[HISS] an N dangling bond (backed by two Si) near the interface of Si3N4 on the polar faces of Al0.25Ga0.75N, 2.7 Å into the amorphous Si3N4 from interface 1, the metal face, (0001), of Al0.25Ga0.75N against Si3N4, total charge +1, reaction: among the atoms of N-H + H on an anion, a step that breaks Al-H, N-H and N-H and forms H-H and N-H (remark: one path at one site in one model; a more direct path may be much lower; not checked against measurements): transition state (TS) energy with the zero set at the non-interacting neutral dangling bond, gas-phase H₂ and Al₀.₂₅Ga₀.₇₅N valence-band-edge hole = -2.15 eV